Compound	Space group	Theory	Result
Nb$_{2}$TiCaBa$_{4}$O$_{12}$	R3m	DFT (r2SCAN)	formation energy -3.29 eV/atom
AuCuSiTe$_{3}$	Cm	DFT (r2SCAN)	magnetic moment 0.00 μB/atom